Relaxed structures from a DFT study of the Ga vacancy at the Ga core of the 90° Shockley partial in GaSb (F-43m)

They can include metastable forms and reference structures, such as a clean host or a free molecule. Learned potentials proposed many of the starting structures, and made any amorphous part.

The defect in the dipole's cell (Ga287Sb288, charge +1), relaxed in r2SCAN:
575
Lattice="21.2393 -21.3152 0.0118 23.7565 21.3152 -0.032 0 0 17.3492" pbc="T T T"
Sb 22.159 -18.203 0.016
Ga 24.638 -17.303 0.02
Sb 16.985 -14.642 0.016
Sb 24.51 -14.649 0.015
Ga 19.494 -13.75 0.018
Ga 26.983 -13.733 0.023
Sb 11.883 -11.112 0.022
Sb 19.447 -11.087 0.016
Sb 26.934 -11.086 0.011
Ga 14.4 -10.186 0.013
Ga 21.957 -10.206 0.012
Ga 29.419 -10.199 -0.001
Sb 29.428 -7.554 0.003
Sb 14.424 -7.5 0.005
Sb 21.979 -7.545 0.011
Ga 24.487 -6.656 0.007
Ga 31.919 -6.687 0.019
Ga 9.357 -6.589 0.01
Ga 16.964 -6.639 0.015
Sb 17.05 -3.974 0.025
Sb 24.593 -3.994 0.005
Sb 31.967 -4.038 0.015
Ga 4.166 -3.116 0.007
Ga 19.604 -3.108 0.013
Ga 27.104 -3.094 -0.002
Sb 19.886 -0.455 0.049
Ga 1.269 0.455 0.017
Ga 22.432 0.454 0.013
Sb 22.81 3.098 0.002
Sb 38.365 3.06 0.006
Ga 25.345 4.01 -0.001
Ga 40.864 4.015 -0.007
Ga 10.765 4.113 0.024
Sb 18 6.628 -0.001
Sb 33.094 6.595 0.022
Sb 25.484 6.668 -0.001
Ga 20.495 7.528 -0.007
Ga 35.63 7.508 -0.006
Ga 28.013 7.551 0.002
Sb 13.132 10.213 -0.014
Sb 20.553 10.185 0
Sb 28.07 10.218 -0.003
Ga 15.616 11.066 0.027
Ga 23.043 11.092 -0.009
Ga 30.594 11.109 0.01
Sb 23.024 13.752 -0.012
Sb 30.596 13.789 -0.009
Ga 18.065 14.584 -0.015
Ga 25.519 14.646 -0.016
Sb 25.425 17.306 -0.024
Ga 20.421 18.186 -0.017
Sb 3.817 -0.457 0.061
Ga 9.025 0.548 0.053
Ga 33.069 3.902 0.067
Sb 15.592 13.7 0.068
Ga 34.472 -3.252 0.188
Sb 34.998 -0.674 0.693
Sb 37.64 -0.653 1.917
Ga 13.14 -6.533 2.147
Sb 13.133 -3.834 2.123
Sb 31.093 -0.495 2.117
Sb 15.886 -0.386 2.13
Ga 26.236 0.461 2.094
Ga 42.555 0.472 2.139
Sb 11.825 2.904 2.102
Ga 14.118 4.116 2.141
Ga 9.445 7.595 2.133
Sb 21.673 17.289 2.148
Ga 24.146 18.193 2.145
Sb 18.414 -18.194 2.18
Ga 20.906 -17.294 2.183
Sb 20.769 -14.642 2.18
Sb 28.228 -14.647 2.174
Ga 15.662 -13.802 2.184
Ga 23.262 -13.756 2.179
Sb 15.651 -11.112 2.18
Sb 23.21 -11.101 2.175
Sb 30.636 -11.092 2.163
Ga 33.131 -10.267 2.164
Ga 10.618 -10.191 2.191
Ga 18.174 -10.209 2.186
Ga 25.7 -10.206 2.178
Sb 25.716 -7.553 2.172
Sb 33.117 -7.644 2.167
Sb 10.628 -7.497 2.181
Sb 18.201 -7.534 2.192
Ga 20.73 -6.659 2.181
Ga 28.208 -6.666 2.167
Sb 5.473 -3.985 2.179
Sb 20.835 -3.995 2.185
Sb 28.295 -4.011 2.163
Ga 38.013 -3.267 2.168
Ga 30.792 -3.151 2.187
Ga 7.992 -3.08 2.181
Ga 15.727 -3.052 2.158
Ga 23.365 -3.099 2.169
Sb 7.755 -0.405 2.196
Sb 23.673 -0.448 2.154
Ga 5.132 0.464 2.185
Ga 18.538 0.452 2.159
Sb 4.656 3.102 2.172
Sb 19.038 3.081 2.159
Sb 26.607 3.104 2.15
Ga 36.942 3.852 2.167
Ga 7.111 4.018 2.153
Ga 21.565 3.982 2.157
Ga 29.187 3.962 2.158
Sb 21.721 6.641 2.162
Sb 29.281 6.635 2.16
Sb 36.888 6.559 2.157
Sb 14.319 6.733 2.16
Ga 16.812 7.545 2.169
Ga 24.229 7.55 2.161
Ga 31.831 7.49 2.203
Sb 16.846 10.184 2.186
Sb 24.292 10.211 2.162
Sb 31.862 10.184 2.177
Ga 19.322 11.083 2.168
Ga 26.801 11.104 2.16
Sb 19.297 13.732 2.167
Sb 26.792 13.769 2.154
Ga 21.773 14.635 2.158
Ga 29.303 14.664 2.156
Sb 23.83 20.855 2.153
Ga 35.593 -6.803 2.278
Sb 34.287 3.008 2.29
Sb 35.566 -4.173 2.378
Ga 33.544 0.445 2.605
Sb 11.889 -0.228 4.017
Sb 41.261 -0.462 4.242
Ga 29.853 0.448 4.236
Ga 38.679 0.452 4.2
Ga 10.795 4.145 4.163
Sb 22.168 -18.207 4.346
Ga 24.644 -17.308 4.345
Sb 16.981 -14.656 4.345
Sb 24.507 -14.658 4.346
Ga 19.493 -13.764 4.345
Ga 26.984 -13.77 4.34
Sb 19.452 -11.103 4.343
Sb 26.92 -11.124 4.341
Ga 14.39 -10.173 4.339
Ga 21.96 -10.217 4.342
Ga 29.395 -10.24 4.332
Sb 21.986 -7.558 4.338
Sb 29.383 -7.61 4.335
Sb 14.399 -7.477 4.322
Ga 31.883 -6.838 4.336
Ga 24.489 -6.66 4.336
Ga 16.936 -6.598 4.349
Sb 31.88 -4.224 4.331
Sb 24.594 -4.003 4.328
Ga 4.154 -3.128 4.343
Ga 19.566 -3.085 4.338
Ga 27.099 -3.105 4.325
Ga 11.871 -2.913 4.332
Sb 3.861 -0.462 4.324
Sb 27.359 -0.452 4.296
Sb 19.788 -0.428 4.345
Ga 1.326 0.46 4.319
Ga 22.396 0.453 4.315
Ga 14.732 0.558 4.348
Sb 22.803 3.095 4.317
Sb 38.334 3.094 4.319
Sb 8.355 3.19 4.343
Sb 15.343 3.167 4.287
Ga 17.87 3.988 4.336
Ga 25.346 3.995 4.313
Ga 40.862 4.001 4.307
Sb 18.006 6.644 4.341
Sb 25.483 6.658 4.322
Sb 10.671 6.76 4.311
Ga 20.501 7.531 4.332
Ga 28.013 7.541 4.323
Ga 35.628 7.492 4.336
Ga 13.136 7.627 4.331
Sb 13.126 10.246 4.342
Sb 20.555 10.186 4.332
Sb 28.067 10.212 4.325
Ga 23.044 11.092 4.332
Ga 30.591 11.103 4.336
Sb 23.023 13.751 4.327
Sb 30.592 13.785 4.326
Ga 18.066 14.604 4.345
Ga 25.516 14.641 4.322
Sb 25.417 17.299 4.314
Ga 20.43 18.201 4.312
Sb 11.879 -11.124 4.355
Ga 9.353 -6.592 4.354
Sb 39.233 -4.064 4.361
Sb 9.333 -3.903 4.352
Sb 16.994 -3.916 4.351
Ga 8.92 0.582 4.366
Sb 30.42 3.061 4.354
Sb 33.086 6.584 4.405
Ga 15.627 11.046 4.365
Sb 15.613 13.672 4.407
Ga 34.291 -3.279 4.543
Ga 33.051 3.89 4.465
Sb 33.795 -0.687 5.068
Sb 31.136 -0.663 6.258
Sb 37.685 -0.501 6.433
Ga 42.536 0.458 6.413
Ga 11.753 0.671 6.428
Sb 23.858 20.87 6.449
Sb 18.388 -18.206 6.51
Ga 20.888 -17.311 6.511
Sb 20.757 -14.655 6.515
Sb 28.219 -14.635 6.516
Ga 15.712 -13.753 6.514
Ga 23.252 -13.771 6.514
Sb 15.677 -11.083 6.499
Sb 23.198 -11.114 6.512
Sb 30.635 -11.079 6.505
Ga 10.617 -10.202 6.527
Ga 18.195 -10.197 6.505
Ga 25.687 -10.222 6.505
Ga 33.124 -10.235 6.526
Sb 25.698 -7.571 6.506
Sb 33.114 -7.61 6.533
Sb 10.62 -7.51 6.525
Sb 18.22 -7.531 6.492
Ga 20.744 -6.654 6.498
Ga 28.188 -6.7 6.503
Ga 13.144 -6.573 6.504
Sb 28.245 -4.058 6.502
Sb 5.444 -4.008 6.519
Sb 20.85 -3.994 6.483
Sb 13.165 -3.877 6.481
Ga 30.737 -3.263 6.478
Ga 37.976 -3.165 6.51
Ga 7.951 -3.106 6.508
Ga 23.377 -3.099 6.49
Ga 15.739 -2.996 6.539
Sb 7.617 -0.436 6.494
Sb 23.666 -0.447 6.466
Ga 5.058 0.462 6.481
Ga 18.526 0.466 6.532
Ga 26.195 0.476 6.467
Sb 4.647 3.106 6.499
Sb 19.075 3.093 6.501
Sb 26.58 3.116 6.491
Sb 11.844 3.291 6.468
Ga 7.098 4.032 6.513
Ga 21.597 3.987 6.49
Ga 29.141 3.996 6.489
Ga 37.05 3.981 6.527
Ga 14.338 4.108 6.516
Sb 21.736 6.649 6.498
Sb 36.956 6.648 6.503
Sb 14.34 6.735 6.501
Sb 29.262 6.658 6.501
Ga 24.243 7.545 6.494
Ga 31.805 7.525 6.541
Ga 9.435 7.604 6.478
Ga 16.832 7.563 6.52
Sb 16.854 10.198 6.536
Sb 24.295 10.206 6.498
Sb 31.85 10.204 6.515
Ga 19.338 11.076 6.503
Ga 26.803 11.091 6.497
Sb 19.314 13.72 6.5
Sb 26.783 13.756 6.493
Ga 29.292 14.641 6.495
Ga 21.78 14.651 6.495
Sb 21.682 17.309 6.486
Ga 24.158 18.206 6.483
Ga 35.603 -6.791 6.581
Sb 35.575 -4.161 6.648
Sb 34.523 3.061 6.635
Sb 15.855 -0.317 6.651
Ga 35.25 0.492 6.941
Ga 30.099 0.453 8.536
Sb 14.437 -7.529 8.644
Sb 17.075 -3.978 8.637
Ga 11.746 -3.119 8.621
Sb 11.07 -0.505 8.619
Sb 19.932 -0.452 8.611
Sb 41.431 -0.46 8.626
Sb 27.501 -0.449 8.577
Ga 38.935 0.436 8.551
Ga 22.461 0.458 8.622
Sb 30.451 3.091 8.632
Sb 22.156 -18.21 8.678
Ga 24.63 -17.313 8.68
Sb 24.507 -14.656 8.681
Sb 16.988 -14.645 8.687
Ga 19.498 -13.754 8.686
Ga 26.974 -13.732 8.673
Sb 11.881 -11.117 8.698
Sb 19.45 -11.091 8.679
Sb 26.93 -11.084 8.675
Ga 14.404 -10.209 8.671
Ga 21.959 -10.207 8.679
Ga 29.411 -10.184 8.666
Sb 21.981 -7.545 8.673
Sb 29.424 -7.542 8.676
Ga 9.304 -6.662 8.698
Ga 24.487 -6.653 8.673
Ga 31.919 -6.684 8.692
Ga 16.971 -6.645 8.661
Sb 39.227 -4.089 8.655
Sb 9.224 -3.998 8.704
Sb 24.593 -3.99 8.664
Sb 31.966 -4.035 8.69
Ga 4.174 -3.105 8.697
Ga 19.626 -3.104 8.655
Ga 27.103 -3.092 8.664
Sb 3.908 -0.438 8.707
Ga 1.332 0.454 8.669
Sb 8.295 3.139 8.69
Sb 22.822 3.102 8.661
Sb 38.368 3.059 8.68
Sb 15.522 3.262 8.698
Ga 33.063 3.9 8.741
Ga 25.351 4.008 8.662
Ga 40.87 4.011 8.665
Ga 10.702 4.149 8.672
Ga 17.997 4.076 8.685
Sb 33.09 6.592 8.697
Sb 18.068 6.707 8.686
Sb 25.483 6.665 8.669
Sb 10.651 6.766 8.656
Ga 28.008 7.539 8.674
Ga 35.627 7.504 8.67
Ga 13.137 7.599 8.673
Ga 20.551 7.578 8.674
Sb 13.129 10.22 8.67
Sb 20.58 10.224 8.677
Sb 28.056 10.203 8.673
Ga 15.618 11.07 8.706
Ga 23.067 11.117 8.668
Ga 30.576 11.078 8.688
Sb 15.594 13.705 8.745
Sb 30.555 13.747 8.675
Sb 23.038 13.773 8.665
Ga 18.069 14.587 8.661
Ga 25.531 14.661 8.664
Sb 25.434 17.32 8.657
Ga 20.428 18.189 8.658
Ga 8.593 0.479 8.77
Ga 34.472 -3.251 8.863
Ga 14.898 0.711 9.007
Sb 34.997 -0.673 9.371
Ga 12.713 0.712 10.21
Sb 37.643 -0.65 10.59
Sb 13.256 -3.911 10.729
Sb 28.197 -14.614 10.84
Sb 15.656 -11.119 10.848
Sb 23.207 -11.099 10.847
Sb 30.623 -11.061 10.835
Ga 33.125 -10.255 10.842
Ga 18.179 -10.216 10.849
Ga 25.696 -10.203 10.846
Sb 33.115 -7.634 10.844
Sb 18.21 -7.541 10.844
Sb 25.71 -7.547 10.843
Ga 20.736 -6.66 10.843
Ga 28.201 -6.659 10.842
Ga 13.184 -6.594 10.793
Sb 20.85 -3.995 10.836
Sb 28.286 -4.003 10.838
Ga 38.014 -3.265 10.843
Ga 15.868 -3.059 10.809
Ga 23.376 -3.095 10.832
Sb 31.077 -0.49 10.79
Sb 16.42 -0.439 10.839
Sb 23.68 -0.443 10.798
Ga 18.9 0.453 10.843
Ga 26.236 0.463 10.756
Ga 42.589 0.475 10.807
Sb 4.609 3.096 10.849
Sb 19.144 3.108 10.847
Sb 26.606 3.107 10.823
Sb 11.891 3.194 10.788
Ga 36.943 3.85 10.841
Ga 21.637 4.007 10.842
Ga 29.185 3.963 10.833
Ga 7.033 4.063 10.823
Ga 14.3 4.183 10.829
Sb 29.282 6.637 10.836
Sb 36.889 6.557 10.832
Sb 21.759 6.662 10.841
Ga 9.409 7.635 10.806
Ga 24.257 7.565 10.841
Sb 24.305 10.224 10.84
Ga 19.341 11.104 10.847
Ga 26.811 11.114 10.84
Sb 19.308 13.749 10.845
Sb 26.796 13.777 10.837
Ga 21.784 14.649 10.836
Ga 29.304 14.673 10.846
Sb 21.682 17.302 10.826
Ga 24.155 18.205 10.825
Sb 23.881 20.87 10.821
Sb 18.42 -18.194 10.854
Ga 20.913 -17.297 10.857
Sb 20.771 -14.642 10.853
Ga 15.665 -13.807 10.855
Ga 23.263 -13.757 10.851
Ga 10.623 -10.188 10.872
Sb 10.641 -7.492 10.86
Sb 5.474 -3.977 10.874
Ga 30.784 -3.147 10.86
Ga 7.981 -3.039 10.907
Ga 5.113 0.458 10.925
Sb 14.36 6.789 10.857
Ga 31.832 7.491 10.88
Ga 16.855 7.587 10.855
Sb 16.864 10.216 10.868
Sb 31.865 10.186 10.855
Ga 35.594 -6.799 10.954
Sb 34.283 3.007 10.965
Sb 35.566 -4.17 11.054
Sb 7.691 -0.371 11.091
Ga 33.532 0.445 11.278
Sb 12.777 -0.41 12.615
Ga 12.102 -2.996 12.932
Sb 41.274 -0.458 12.907
Ga 29.837 0.449 12.914
Ga 38.689 0.455 12.869
Ga 10.648 4.169 12.944
Sb 22.158 -18.205 13.033
Ga 24.632 -17.306 13.039
Sb 16.982 -14.65 13.022
Sb 24.498 -14.656 13.027
Ga 19.495 -13.759 13.02
Ga 26.969 -13.756 13.024
Sb 11.886 -11.125 13.032
Sb 19.449 -11.096 13.019
Sb 26.911 -11.111 13.017
Ga 14.401 -10.186 13.013
Ga 21.959 -10.212 13.017
Ga 29.387 -10.231 13.014
Sb 21.979 -7.55 13.015
Sb 29.377 -7.602 13.012
Sb 14.423 -7.498 12.993
Ga 31.878 -6.832 13.012
Ga 24.484 -6.656 13.013
Ga 16.964 -6.633 13.017
Ga 9.401 -6.514 13.031
Sb 31.874 -4.218 13.005
Sb 39.234 -4.061 13.036
Sb 17.064 -3.964 13.015
Sb 24.585 -3.997 13.007
Sb 9.437 -3.801 13.032
Ga 4.152 -3.112 13.035
Ga 19.624 -3.099 13.013
Ga 27.091 -3.101 13.005
Sb 27.337 -0.446 12.977
Ga 15.243 0.434 13.01
Ga 1.329 0.462 13.027
Ga 22.517 0.455 13.02
Sb 15.439 3.112 12.958
Sb 22.841 3.105 13.013
Sb 30.415 3.061 13.031
Sb 38.339 3.095 12.992
Sb 8.219 3.215 13.005
Ga 17.916 4 13.002
Ga 25.371 4.007 13.001
Ga 40.867 4.005 12.983
Sb 18.036 6.652 13.017
Sb 25.502 6.671 13.004
Sb 10.652 6.785 12.951
Ga 20.524 7.542 13.007
Ga 35.629 7.491 13.012
Ga 13.126 7.639 13.013
Ga 28.029 7.559 13.002
Sb 20.566 10.194 13.009
Sb 28.087 10.232 13.003
Sb 13.12 10.256 13.018
Ga 15.625 11.051 13.044
Ga 23.052 11.1 13.009
Ga 30.612 11.135 13.013
Sb 23.028 13.757 13.006
Sb 30.632 13.825 13.004
Ga 18.066 14.607 13.022
Ga 25.52 14.648 13.003
Sb 25.418 17.306 12.996
Ga 20.43 18.205 12.988
Sb 19.975 -0.451 13.065
Sb 3.861 -0.447 13.071
Ga 33.047 3.89 13.141
Sb 33.086 6.585 13.082
Sb 15.612 13.676 13.084
Ga 34.286 -3.277 13.218
Ga 8.912 0.662 13.319
Sb 33.786 -0.685 13.741
Ga 11.189 0.676 14.366
Sb 31.128 -0.663 14.933
Sb 37.685 -0.499 15.1
Ga 42.521 0.46 15.092
Sb 11.781 3.203 15.082
Ga 14.255 4.05 15.102
Sb 23.831 20.867 15.132
Sb 18.386 -18.202 15.191
Ga 20.886 -17.304 15.198
Sb 20.755 -14.648 15.196
Sb 28.209 -14.605 15.203
Ga 23.251 -13.764 15.196
Ga 15.712 -13.746 15.194
Sb 15.675 -11.073 15.188
Sb 23.195 -11.108 15.192
Sb 30.636 -11.083 15.178
Ga 10.626 -10.186 15.198
Ga 18.197 -10.195 15.19
Ga 25.686 -10.221 15.189
Ga 33.12 -10.228 15.202
Sb 25.694 -7.569 15.186
Sb 33.112 -7.605 15.206
Sb 10.649 -7.488 15.192
Sb 18.218 -7.53 15.189
Ga 20.743 -6.655 15.187
Ga 28.185 -6.701 15.185
Ga 13.181 -6.578 15.176
Sb 28.24 -4.058 15.181
Sb 5.478 -3.99 15.186
Sb 20.851 -3.995 15.19
Sb 13.242 -3.892 15.178
Ga 30.732 -3.264 15.156
Ga 37.974 -3.163 15.183
Ga 15.822 -3.061 15.198
Ga 23.379 -3.1 15.184
Ga 7.981 -3.038 15.187
Sb 23.683 -0.448 15.207
Ga 18.698 0.453 15.233
Ga 26.206 0.478 15.178
Sb 4.639 3.112 15.198
Sb 19.084 3.092 15.182
Sb 26.588 3.119 15.182
Ga 21.602 3.991 15.178
Ga 29.147 4.001 15.173
Ga 37.052 3.982 15.2
Ga 7.075 4.078 15.199
Sb 21.741 6.649 15.178
Sb 36.958 6.648 15.178
Sb 14.322 6.691 15.152
Sb 29.269 6.665 15.181
Ga 16.809 7.541 15.18
Ga 24.248 7.55 15.173
Ga 31.811 7.535 15.217
Ga 9.44 7.597 15.153
Sb 16.845 10.18 15.209
Sb 24.301 10.21 15.174
Sb 31.861 10.217 15.19
Ga 19.327 11.065 15.177
Ga 26.81 11.101 15.172
Sb 19.308 13.71 15.175
Sb 26.797 13.765 15.168
Ga 21.773 14.645 15.17
Ga 29.307 14.662 15.167
Sb 21.673 17.303 15.162
Ga 24.146 18.204 15.16
Ga 35.601 -6.788 15.256
Sb 35.573 -4.159 15.321
Sb 7.576 -0.399 15.339
Sb 16.117 -0.409 15.314
Ga 5.036 0.465 15.272
Sb 34.524 3.062 15.308
Ga 35.249 0.492 15.61
Sb 11.728 -0.229 16.88
Ga 38.924 0.435 17.226
Ga 30.11 0.452 17.218
Sb 39.222 -4.093 17.329
Sb 9.32 -3.904 17.344
Ga 11.843 -2.902 17.265
Sb 27.516 -0.453 17.272
Sb 41.415 -0.464 17.3
Ga 14.557 0.576 17.307
Sb 30.458 3.091 17.31
Sb 8.338 3.151 17.333
Sb 15.31 3.162 17.335
Ga 17.846 3.97 17.334
Sb 10.67 6.735 17.313
Ga 13.137 7.593 17.325
